Calculated properties

- orthorhombic Ni3Sb, (021) slab, ISPIN = 1: PBEsol work function 4.76 eV
- orthorhombic Lu-Ni-Ga compound LuNiGa (space group Pnma, no. 62), (201) slab, ISPIN = 1: r2SCAN work function 3.73 eV
- trigonal Ti9O2N4 (space group P-3c1, no. 165), (11-20) slab: r2SCAN work function 3.48 eV
- cubic titanium platinum antimonide Ti6PtSb (space group Pm-3, no. 200), (210) slab: r2SCAN work function 3.84 eV
- orthorhombic La-Al compound LaAl (space group Cmcm, no. 63), (310) slab: r2SCAN work function 3.26 eV
- orthorhombic Zr-V-Mo compound ZrVMo (space group Imma, no. 74), (110) slab: r2SCAN work function 3.80 eV
- orthorhombic Sc-Ni-Rh compound Sc6Ni2Rh (space group Immm, no. 71), (011) slab, ISPIN = 1: r2SCAN work function 3.51 eV
- tetragonal Mn-Rh compound Mn2Rh (space group I4/mmm, no. 139), (103) slab: r2SCAN work function 4.32 eV
- tetragonal Sc-Zr-Al compound ScZr9Al2 (space group P4/mmm, no. 123), (113) slab: r2SCAN work function 4.14 eV
- MgWRu2 (space group Fm-3m), (331) surface: r2SCAN work function 4.20 eV
- fluorite-type scandium dihydride (space group Fm-3m, no. 225), (331) slab: r2SCAN work function 2.43 eV
- orthorhombic Ba-Au-Cd compound BaAu2Cd5 (space group Immm, no. 71), (112) slab: r2SCAN work function 3.54 eV
- cubic cesium potassium mercury fluoride Cs4KHg3F12 (space group Im-3m, no. 229), (210) slab: r2SCAN work function 5.75 eV
- cubic Th-Ru compound ThRu2 (space group Fd-3m, no. 227), (311) slab: r2SCAN work function 3.45 eV
- hexagonal Hf-Ni-Ga compound HfNiGa (space group P-62m, no. 189), (10-11) slab, ISPIN = 1: r2SCAN work function 3.71 eV
- A15 IrV3, (310) slab: r2SCAN work function 4.34 eV